Simulation summary

Crystal & Symmetry & Method & Result \\
\hline
intermetallic Ba$_2$In$_7$Sn & P-4m2, #115 & r2SCAN & V$_{zz}$ at the Ba nucleus 1.93 ×10²¹ V/m²; EFG asymmetry parameter η at the Ba site 0.43; size of the Ba NMR quadrupolar coupling C$_Q$ 11.0 MHz; highest ν$_{NQR}$(Ba) 5.66 MHz; V$_{zz}$ at the Sn nucleus -14.0 ×10²¹ V/m²; EFG asymmetry parameter η at the Sn site 0.00 \\
intermetallic Sc$_3$Co & P2$_1$2$_1$2$_1$, #19 & r2SCAN & calculated band-gap energy 0.00 eV \\